We ran HSE06 on an N vacancy near the Si$_3$N$_4$/polar-Al$_{0.25}$Ga$_{0.75}$N interfaces (interface 1: metal-face Al$_{0.25}$Ga$_{0.75}$N(0001)/Si$_3$N$_4$, 1.4 Å into Al$_{0.25}$Ga$_{0.75}$N) (remark: one site in one model; a metastable level; this method missed its lab check) and found that its (+3/+2) charge transition level above the VBM of Al$_{0.25}$Ga$_{0.75}$N is 0.74 eV and its (+2/+1) charge transition level above the VBM of Al$_{0.25}$Ga$_{0.75}$N is 0.55 eV.
When a gallium dangling bond back-bonded to three N atoms with an Cl atom added, near the interface of SiO$_2$ on the polar faces of Al$_{0.25}$Ga$_{0.75}$N (interface 1: metal-face Al$_{0.25}$Ga$_{0.75}$N(0001)/SiO$_2$, 0.6 Å into Al$_{0.25}$Ga$_{0.75}$N) is calculated with HSE06 (remark: one site in one model; one charge is only metastable; a lower structure may be missing; the passivant also bonds to other atoms; a nearby site is lower; a lower state of another sort isn't counted; this method missed its lab check), the (-1/-2) charge transition level above the VBM of Al$_{0.25}$Ga$_{0.75}$N is 3.90 eV.